According to scalar-relativistic r²SCAN, an isolated Na⁰–Sc⁰ atom pair (lowest-energy state found, with respect to the isolated atoms) (remark: not checked against measurements) has an interatomic potential at 0.4 Å of 1056.8 eV, an interatomic potential at 0.45 Å of 765.0 eV, an interatomic potential at 0.5 Å of 557.1 eV, an interatomic potential at 0.6 Å of 313.3 eV, an interatomic potential at 0.7 Å of 191.0 eV and an interatomic potential at 0.8 Å of 125.3 eV.
At the r²SCAN level, Ge on N's site in wurtzite GaN [P63mc] (net spin 0 μB at charge +5 and 1 μB at charge +4, in a metastable form at charge +5) (remark: it has rearranged away from the named sites; the same atoms are lower as another defect; one charge is never the lowest (negative U); an unsure charge correction; one charge would lose its carrier to a band; such values missed their lab check) shows a full width at half maximum of the emission band at 0 K for electron capture at charge +5 of 0.38 eV.
According to HSE06-D3(BJ)//r²SCAN+rVV10 with a ωB97M-V cluster correction, the reaction GeH4(g) → GeH3* + H* (dissociative adsorption; GeH3 goes to the Si atom and H to the Ge atom) at two bonded surface atoms (bare Si and bare Ge) on otherwise H-covered Si(110) (1.25 nm² cell) (remark: r2SCAN+rVV10 missed its lab check on barriers; a lower path may exist; one fragment hasn't reached its own site; other bonds change too) has a backward reaction barrier of 1.11 eV.
At the DD-PBE0 on HSE06 geometries level, N-site As in beta-silicon nitride (charge -1, spin 1/2, on the N site with 3 Si at a mean 1.74 Å, about C1 symmetry, nucleus: N with 3 Si at 1.71 to 1.76 Å, 1.76 Å from the atom with the most spin) (remark: this charge is never the stable one; the sign means little, as η is near 1) shows a ¹⁴N quadrupole coupling constant e²qQ/h of 1.38 MHz.
According to r²SCAN+rVV10, an F atom (in F2N; bonded to N; one of 2 alike) of reacted NF3 (split into CH3F2N (with CH3 from the slab, with no bond to the surface) and F (on Si)) on α-cristobalite SiO2(101) with 2.4 OSiMe3 and 2.4 OH per nm² (coverage 0.61 per nm²) (remark: one of several forms of this termination; other products may be lower) has a F-N bond distance of 1.42 Å and a height above the topmost non-hydrogen atom of the adsorbate-free surface of 0.5 Å.
At the rev-vdW-DF2 with HSE06 band edges level, Ru on B's site in Al7BN8 [Cm] (an ordered alloy, with the pure elements as reservoirs) (remark: not converged with the cell's size; not checked against measurements) shows a defect formation energy with E_F halfway between the VBM and CBM of 4.00 eV and a favoured charge state with the Fermi energy at the middle of the band gap of 0.00 e.
At the ωB97M(2) with measured sublimation enthalpies and rev-vdW-DF2's formation energy of the solid level, the reaction TaCp(CO)4(g) + 2 SiH4(g) → TaSi2(s) + 5/2 C2H2(g) + 4 CO(g) + 4 H2(g) (remark: the same calculation in ωB97M-V missed its lab check) shows a reaction enthalpy ΔH at T = 298 K of 5.89 eV.
According to BEEF-vdW on rev-vdW-DF2 geometries, an ordered monolayer of the amine C10H6F17N (R-NH2 → RNH2*, R = 1H,1H,2H,2H-perfluorodecyl) on bare (0001) surface of α-Al₂O₃ (2.56 × 10¹⁴ molecules/cm², 1 per cell) (remark: this kind of calculation missed its lab check; such changes were mostly too negative) has a surface-dipole contribution to the work function change on coating (vacuum-level step, no band bending) of -2.03 eV.